| Crystal | Symmetry | Case | Functional | Result |
|---|---|---|---|---|
| Sr$_3$Li$_4$Si$_2$N$_6$ | C2/m, monoclinic | neutral Li$_\text{i}$ center, 45-atom supercell, referenced to the pure elements | PET-OMat-S (machine-learned potential) | defect formation energy 0.7 eV |
| Al$_{12}$Mo$_2$NbTi | I4/mmm, tetragonal | neutral Nb$_\text{Al}$ center (next to 8 Al, 2 Mo, 1 Nb and 1 Ti), 32-site supercell | mBEEF | near-Fermi-level density of states (DOS, window half-width ≈ 0.4 eV) 0.366 states/eV per atom |
| CuSr$_2$ | I4/mcm, tetragonal | Ni$_\text{Cu}$ center, sublattice concentration 1/8 | r²SCAN | a-axis length 7.640 Å; lattice parameter c 7.212 Å; mean dopant–neighbour distance over the 10 closest atoms 3.321 Å; per-atom volume change ΔV/V$_0$ -1.226 % |
| Pt$_2$MgSi$_2$(0 1 0) slab | C2/m, monoclinic | t$_{film}$ = 6.8 Å | r²SCAN | ⟨d$_{NN}$⟩ 2.409 Å; distance between the top and bottom atomic planes of the slab 5.889 Å; shortest nearest-neighbor distance 2.289 Å |